DFT results

1. SnSi₂Ge₃ in Cm, Cm ordering: PET-OMAD-S (machine-learned potential) Voigt–Reuss–Hill shear modulus 33.32 GPa, Young's modulus E in the Hill approximation 85.42 GPa, frequency of the highest optical mode at Γ in the computed cell 387.3 cm^-1, relative energy E_rel (reference: Imm2 ordering) 13.54 meV per atom